Simulation summary

α-cristobalite SiO2(101) with 4.9 single silanols per nm², reaction O-SbI2* + H2O → O-SbI(OH)* + HI (co-reactant's ligand exchange; following O-H* + SbI3 → O-SbI2* + HI; the grafted Sb is bonded to one O of the surface), 1.63 nm² cell by transition-state theory on ωB97M-V//r²SCAN+rVV10 (remark: r2SCAN+rVV10 missed its lab check on barriers; a lower path may exist; the products lie above the transition state) -> log10 of the rate coefficient in s⁻¹ for crossing the barrier out of the adsorbed state at 300 °C 2.1, log10 of the rate coefficient in s⁻¹ for crossing the barrier out of the adsorbed state at 400 °C 3.5
hydroxylated monoclinic-phase HfO2(-111) at 2.3 terminal plus 2.3 bridging OH per nm², reaction OH* + H2O2 → OOH* + H2O (surface group's replacement), simulation box cross-sectional area: 1.31 nm2 by transition-state theory on HSE06-D3(BJ)//r²SCAN+rVV10 (remark: not checked against measurements; the barrier may be largely the molecule's release from another site; the products lie above the transition state; the reference surface relaxed to a lower form; the surface rearranged as it relaxed) -> common logarithm of the rate coefficient in s⁻¹ for reaction from the adsorbed state at T = 100 °C 8.2, common logarithm of the rate coefficient in s⁻¹ for reaction from the adsorbed state at T = 200 °C 9.2, common logarithm of the rate coefficient in s⁻¹ for reaction from the adsorbed state at T = 300 °C 9.8, common logarithm of the rate coefficient in s⁻¹ for reaction from the adsorbed state at T = 400 °C 10.2
β-Si3N4(10-10) with 4.5 NH2 and 4.5 NH per nm², etch step (*N)3Si(NH2) + HF(g) + NH3(g) → (*N)3SiF + NH3(g) + NH3(g) (HF replacing NH2, with NH3 as the proton's relay), 1.32 nm² cell by transition-state theory on HSE06-D3(BJ)//r²SCAN+rVV10 with a ωB97M-V cluster correction (remark: r2SCAN+rVV10 missed its lab check on barriers) -> common logarithm of the rate coefficient in s⁻¹ for crossing the barrier from the adsorbed state at 25 °C 0.7, common logarithm of the rate coefficient in s⁻¹ for crossing the barrier from the adsorbed state at 250 °C 6.5, common logarithm of the rate coefficient in s⁻¹ for crossing the barrier from the adsorbed state at 600 °C 9.7
hydrogen-passivated Si(100)-2×1 surface with one H bonded to each dimer Si atom, reaction Si-H* + InCl3 → Si-InCl2* + HCl (ligand exchange on a hydrogen-ended surface), simulation box cross-sectional area: 1.18 nm2 by transition-state theory on rev-vdW-DF2//r²SCAN+rVV10 (remark: not checked against measurements; a higher saddle may lie on the way; other bonds change too) -> common logarithm of the rate coefficient in s⁻¹ for reaction from the adsorbed state at T = 300 °C 5.3, common logarithm of the rate coefficient in s⁻¹ for reaction from the adsorbed state at T = 400 °C 6.5
Ge(110) with H termination away from the reaction site, reaction GeH3* + H* → GeH2* + H2(g) (elimination from an adsorbed fragment; the group's H leaves with the other site's H) at two bonded surface atoms (Ge-GeH3 and Ge-H), slab model with a 1.36 nm² lateral cell by transition-state theory on HSE06-D3(BJ)//r²SCAN+rVV10 (remark: not checked against measurements) -> log10[k(300 °C)/s⁻¹] -3.6, log10[k(400 °C)/s⁻¹] -1.1, log10[k(500 °C)/s⁻¹] 0.8
hydroxylated α-phase Al2O3(0001) at 15.3 bridging OH per nm², reaction O-H* + WCl6 → O-WCl5* + HCl (first ligand exchange), simulation box cross-sectional area: 1.37 nm2 by transition-state theory on rev-vdW-DF2//r²SCAN+rVV10 (remark: r2SCAN+rVV10 missed its lab check on barriers; a higher saddle may lie on the way; the saddle covers only a later part of the step) -> lg k (k in s⁻¹) from the initial state at 100 °C 10.3, lg k (k in s⁻¹) from the initial state at 200 °C 10.9, lg k (k in s⁻¹) from the initial state at 300 °C 11.2, lg k (k in s⁻¹) from the initial state at 400 °C 11.5
bixbyite Y2O3(111) with a bridging hydroxyl coverage of 3.1 OH/nm², reaction O-H* + InMe3 → O-InMe2* + CH4 (first ligand exchange), slab model with a 1.94 nm² lateral cell by transition-state theory on ωB97M-V//r²SCAN+rVV10 (remark: r2SCAN+rVV10 missed its lab check on barriers) -> log10 of the rate coefficient in s⁻¹ for crossing the barrier out of the adsorbed state at 100 °C -6.0, log10 of the rate coefficient in s⁻¹ for crossing the barrier out of the adsorbed state at 200 °C -2.0, log10 of the rate coefficient in s⁻¹ for crossing the barrier out of the adsorbed state at 300 °C 0.6, log10 of the rate coefficient in s⁻¹ for crossing the barrier out of the adsorbed state at 400 °C 2.5
otherwise clean GaP(110), reaction C2H5* → H* + C2H4(g) (β-hydride elimination; the group's β H atom goes to a surface P atom that is bonded to its site) at two bonded surface atoms (Ga-C2H5 and bare P), 1.25 nm² cell by transition-state theory on RPBE//r²SCAN+rVV10 (remark: not checked against measurements) -> log10[k(400 °C)/s⁻¹] 4.5, log10[k(550 °C)/s⁻¹] 6.0, log10[k(700 °C)/s⁻¹] 7.0